Computed values

formula	symmetry	case	theory	remark	result
C	Fd3̄m	complex of a substitutional Mg dopant and a substitutional Sn dopant, charge +2, spin 1, about C3v symmetry, nucleus: C with 3 C at 1.49 to 1.62 Å, 1 Mg at 1.87 Å and 1 Sn at 2.29 Å, 3.1 Å from the atom with the most spin, mean of 3 alike	PBEsol on HSE06 geometries	probably depends on the cell's size	¹³C Fermi contact term a 14.6 MHz; ¹³C anisotropic hyperfine parameter b (A∥ = a + 2b) 8.41 MHz; atomic spin population (Voronoi partitioning) 0.139 electrons
4H-SiC	P63mc	Pt on Si's site, 4H polytype, charge -1, spin 3/2, on the hexagonal site of Si, about C3v symmetry, nucleus: C with 4 Si at 1.87 to 1.90 Å, 4.8 Å from the atom with the most spin, mean of 3 alike	HSE06	-	¹³C Fermi contact term a 3.92 MHz; ¹³C anisotropic hyperfine parameter b (A∥ = a + 2b) 0.59 MHz; atomic spin population (Voronoi partitioning) 0.016 electrons; PAW-sphere s spin population of the atom 0.002 electrons; p-projected spin magnetization within the atom's PAW sphere 0.008 electrons